K3Ag3As2 (space group R-3m), electrons | HSE06+SOC | Seebeck coefficient at 900 K and a carrier concentration of 1e+18 cm⁻³: -594 μV K⁻¹ | Seebeck coefficient at 900 K and a carrier concentration of 1e+19 cm⁻³: -398 μV K⁻¹ | Seebeck coefficient at 900 K and a carrier concentration of 1e+20 cm⁻³: -225 μV K⁻¹ | Seebeck coefficient at 900 K and a carrier concentration of 1e+21 cm⁻³: -97 μV K⁻¹
tetragonal InAg₂BS₄ (space group #82), electrons as charge carriers | HSE06+SOC | Seebeck coefficient at 900 K and a carrier concentration of 1e+18 cm⁻³: -445 μV K⁻¹ | Seebeck coefficient at 900 K and a carrier concentration of 1e+19 cm⁻³: -252 μV K⁻¹ | Seebeck coefficient at 900 K and a carrier concentration of 1e+20 cm⁻³: -96 μV K⁻¹
calcium-ferrite-type Ga₂CaO₄ (space group #62), electrons as charge carriers | HSE06+SOC | Seebeck coefficient at 900 K and a carrier concentration of 1e+18 cm⁻³: -491 μV K⁻¹ | Seebeck coefficient at 900 K and a carrier concentration of 1e+19 cm⁻³: -295 μV K⁻¹ | Seebeck coefficient at 900 K and a carrier concentration of 1e+20 cm⁻³: -123 μV K⁻¹
tetragonal Ca₂Ge₇O₁₆ (space group #117), positive charge carriers (holes) | r²SCAN+SOC (remark: The holes are so heavy that they may hop rather than move in bands, which the calculation assumes) | Seebeck coefficient at 900 K and a carrier concentration of 1e+18 cm⁻³: 859 μV K⁻¹ | Seebeck coefficient at 900 K and a carrier concentration of 1e+19 cm⁻³: 661 μV K⁻¹ | Seebeck coefficient at 900 K and a carrier concentration of 1e+20 cm⁻³: 462 μV K⁻¹ | Seebeck coefficient at 900 K and a carrier concentration of 1e+21 cm⁻³: 265 μV K⁻¹
monoclinic Zn₂Ba₃As₄ (space group #12), electrons as charge carriers | HSE06+SOC | Seebeck coefficient at 900 K and a carrier concentration of 1e+18 cm⁻³: -13 μV K⁻¹ | Seebeck coefficient at 900 K and a carrier concentration of 1e+19 cm⁻³: -18 μV K⁻¹ | Seebeck coefficient at 900 K and a carrier concentration of 1e+20 cm⁻³: -58 μV K⁻¹
monoclinic In₃SbS₆ (space group #11), positive charge carriers (holes) | r²SCAN+SOC | Seebeck coefficient at 900 K and a carrier concentration of 1e+18 cm⁻³: 751 μV K⁻¹ | Seebeck coefficient at 900 K and a carrier concentration of 1e+19 cm⁻³: 553 μV K⁻¹ | Seebeck coefficient at 900 K and a carrier concentration of 1e+20 cm⁻³: 355 μV K⁻¹ | Seebeck coefficient at 900 K and a carrier concentration of 1e+21 cm⁻³: 167 μV K⁻¹
monoclinic ordered AgAlSe₀.₅S₁.₅ (space group #5), electrons as charge carriers | r²SCAN+SOC | Seebeck coefficient at 900 K and a carrier concentration of 1e+18 cm⁻³: -449 μV K⁻¹ | Seebeck coefficient at 900 K and a carrier concentration of 1e+19 cm⁻³: -256 μV K⁻¹ | Seebeck coefficient at 900 K and a carrier concentration of 1e+20 cm⁻³: -98 μV K⁻¹
cobaltite (CoAsS), electrons as charge carriers | r²SCAN+SOC (remark: The undoped crystal's own electrons and holes change the coefficient by 10 μV/K or more up to 10¹⁹ per cm³ at 900 K, and the second set's often at heavier doping and lower temperature too. Those values hang on the gap, and on giving electrons and holes the same relaxation time. r2SCAN usually makes a gap too narrow. HSE06 gives these bands a gap of 1.73 eV) | Seebeck coefficient at 900 K and a carrier concentration of 1e+18 cm⁻³: -244 μV K⁻¹ | Seebeck coefficient at 900 K and a carrier concentration of 1e+19 cm⁻³: -623 μV K⁻¹ | Seebeck coefficient at 900 K and a carrier concentration of 1e+20 cm⁻³: -445 μV K⁻¹ | Seebeck coefficient at 900 K and a carrier concentration of 1e+21 cm⁻³: -249 μV K⁻¹
monoclinic HfMg₂O₄ (space group #12), positive charge carriers (holes) | HSE06+SOC | Seebeck coefficient at 900 K and a carrier concentration of 1e+18 cm⁻³: 779 μV K⁻¹ | Seebeck coefficient at 900 K and a carrier concentration of 1e+19 cm⁻³: 581 μV K⁻¹ | Seebeck coefficient at 900 K and a carrier concentration of 1e+20 cm⁻³: 387 μV K⁻¹ | Seebeck coefficient at 900 K and a carrier concentration of 1e+21 cm⁻³: 217 μV K⁻¹
trigonal Cd₂RuC₆N₆ (space group #162), positive charge carriers (holes) | HSE06+SOC | Seebeck coefficient at 900 K and a carrier concentration of 1e+18 cm⁻³: 788 μV K⁻¹ | Seebeck coefficient at 900 K and a carrier concentration of 1e+19 cm⁻³: 590 μV K⁻¹ | Seebeck coefficient at 900 K and a carrier concentration of 1e+20 cm⁻³: 392 μV K⁻¹ | Seebeck coefficient at 900 K and a carrier concentration of 1e+21 cm⁻³: 204 μV K⁻¹
trigonal Mg₂SrP₂ (space group #164), electrons as charge carriers | r²SCAN+SOC | Seebeck coefficient at 900 K and a carrier concentration of 1e+18 cm⁻³: -670 μV K⁻¹ | Seebeck coefficient at 900 K and a carrier concentration of 1e+19 cm⁻³: -472 μV K⁻¹ | Seebeck coefficient at 900 K and a carrier concentration of 1e+20 cm⁻³: -277 μV K⁻¹ | Seebeck coefficient at 900 K and a carrier concentration of 1e+21 cm⁻³: -103 μV K⁻¹
cubic CuBC₄N₄ (space group #215), electrons as charge carriers | HSE06+SOC | Seebeck coefficient at 900 K and a carrier concentration of 1e+18 cm⁻³: -882 μV K⁻¹ | Seebeck coefficient at 900 K and a carrier concentration of 1e+19 cm⁻³: -683 μV K⁻¹ | Seebeck coefficient at 900 K and a carrier concentration of 1e+20 cm⁻³: -485 μV K⁻¹ | Seebeck coefficient at 900 K and a carrier concentration of 1e+21 cm⁻³: -287 μV K⁻¹